DFT results

formula  case  theory  remark  mean length of the S-Ti bonds to the surface [Å]  mean length of the C-Ti bonds to the surface [Å]  mean Bader charge of a molecule's largest adsorbed fragment [e]  change in the cell's dipole moment from the uninhibited surface (positive if its positive end points outward) [e Å]
bare (100) face of TiN  full inhibitor layer of thiophene (bound by thiophene → C4H3S* + ½ H2), inhibitor coverage 3.9 nm⁻² (molecules), 1.78 nm² cell  r²SCAN+rVV10  its electronic state is in doubt; this layer may not form  2.83  2.15  -0.58  -0.94